First-principles data

crystal & symmetry & theory & reflectance (λ = 450 nm) [%] & reflectance (λ = 550 nm) [%] & reflectance (λ = 633 nm) [%] & reflectance (λ = 650 nm) [%] \\
\hline
ZrY$_2$CaN$_4$ & P2/m & r²SCAN & 26 & 27 & 29 & 29 \\
HfTi2Ga4 & I4/mmm & r²SCAN & 47 & 44 & 50 & 50 \\
U$_2$CoC$_2$H & Immm & r²SCAN & 45 & 43 & 45 & 46 \\
Al$_2$AgZr$_2$ & P4/mbm & r²SCAN & 52 & 54 & 54 & 54 \\
CaIn15Sn4 & P4/mmm & r²SCAN & 86 & 87 & 87 & 86 \\
IrRh$_2$Mo & Amm2 & r²SCAN & 69 & 66 & 65 & 65 \\
Ir$_2$RhNi$_2$ & P-3m1 & r²SCAN & 71 & 74 & 76 & 76 \\
Ag$_2$RhLa$_8$ & C2/m & r²SCAN & 55 & 63 & 66 & 66 \\
Hf4ZrGa & C2/m & r²SCAN & 51 & 56 & 60 & 61 \\
Li3PrBi2 & P-3m1 & r²SCAN & 43 & 38 & 44 & 45 \\
Cu$_2$Pd & I4/mmm & r²SCAN & 57 & 62 & 64 & 65 \\
Ba4Au & Pm-3m & r²SCAN & 54 & 60 & 67 & 66 \\
Ru$_3$V$_2$Si$_2$ & R3m & r²SCAN & 60 & 59 & 60 & 60 \\
GaCdRb$_2$Sb$_2$ & Ibam & r2SCAN+rVV10 & 44 & 41 & 43 & 42 \\
In$_2$PdIr & P4/mmm & r²SCAN & 44 & 48 & 49 & 49 \\
GaZn$_4$Y$_5$ & P4/mmm & r²SCAN & 52 & 52 & 52 & 52 \\
Cu$_9$Mn$_3$Nd$_2$As$_7$ & P-6 & r²SCAN & 49 & 52 & 53 & 53 \\
IrRhSrSi$_2$ & I-4m2 & r²SCAN & 38 & 42 & 43 & 45 \\
Au$_2$Sr$_3$ & P4/mbm & r²SCAN & 58 & 63 & 70 & 70 \\
Ga$_2$ZnMg$_5$ & P6$_3$/mmc & r²SCAN & 79 & 76 & 72 & 71 \\
ZnMnZr$_2$ & P4/mmm & r²SCAN & 48 & 48 & 54 & 55 \\
Sn$_4$Pd$_2$LaBa & Amm2 & r²SCAN & 45 & 48 & 47 & 48 \\
SrLaPdAg & Amm2 & r²SCAN & 46 & 49 & 51 & 51 \\
AgPdMgSc & F-43m & r²SCAN & 40 & 43 & 57 & 59 \\
SnAlZr$_{10}$Sb$_4$ & I422 & r²SCAN & 41 & 44 & 49 & 49 \\
BaZn2Ga2 & P4/nmm & r²SCAN & 52 & 53 & 50 & 50 \\
PdRh$_3$Fe$_2$ & P4/mmm & r²SCAN & 60 & 61 & 63 & 63 \\
Al$_3$Pd$_2$Ru & P4/mmm & r²SCAN & 37 & 53 & 57 & 56 \\
Al$_4$Au$_3$CuCa$_2$ & P-4m2 & r²SCAN & 64 & 63 & 70 & 70 \\
Cu$_2$Pd$_5$Nb & I4/mmm & r²SCAN & 62 & 63 & 63 & 64 \\
Ir$_3$Ti$_2$Mg & P4/mmm & r²SCAN & 52 & 51 & 52 & 52 \\
Ni$_4$MgSi$_6$ & I-42m & r²SCAN & 50 & 44 & 45 & 45 \\